P segregant at the Σ11 (113)[1-10] STGB in fcc Ir, replacing iridium 1.3 Å from the grain-boundary plane, one solute atom for every 0.86 nm²
functional: r2SCAN meta-GGA
remark: this method missed its lab check
segregation energy ΔE_seg from a bulk Ir substitutional site (negative if bound): -0.98 eV